Calculated properties

Crystal & System & Theory & Remark & ΔEb for electron capture, q = +1 (classical, from potential energy curves along the configuration coordinate) [eV] & Marcus barrier for electron capture in charge state +1 [eV] \\
\hline
m-hafnium dioxide & C_{O}-H_{i} complex, 3-coordinate O site, mean O–Hf bond length 2.08 Å, spin-only moments 0 μB (charge +1) and 1 μB (charge 0) & HSE06 & it has rearranged away from the named sites; a lower electronic state was found; one charge is never the lowest (negative U); the carrier changes its orbital on the way; one vibration describes it poorly; from an extrapolated curve; such barriers missed their lab check, and real ones can be far lower & 0.18 & 0.01 \\